Task: estimate the PBEsol+SOC result for tetragonal Fe₂AgGa₃ (P4/mmm, No. 123).
Answer: magnetic moment 0.13 μ_B/atom